DFT results

r2SCAN with HSE06 band edges run on BaGa2Si2O8 in C2/c, #15, La incorporated on the Ba sublattice (remark: further charges may be stable) finished: unpaired electrons (charge +1) = 0.00, unpaired electrons (charge 0) = 1
r2SCAN with HSE06 band edges run on burpalite (Na2CaZrSi2O7F2), Li incorporated on the Ca sublattice (remark: further charges may be stable) finished: unpaired electrons (charge 0) = 1, unpaired electrons (charge -1) = 0.00
r2SCAN with HSE06 band edges run on Mg2ZnSeS2 in Cmc21, #36, N incorporated on the Se sublattice (remark: further charges may be stable) finished: unpaired electrons (charge +2) = 1, unpaired electrons (charge 0) = 1, unpaired electrons (charge -1) = 0.00
r2SCAN with HSE06 band edges run on beta-gallia, Ti incorporated on the Ga sublattice, site 4i at 0.34 0 0.19 (remark: further charges may be stable) finished: unpaired electrons (charge +1) = 0.00, unpaired electrons (charge 0) = 1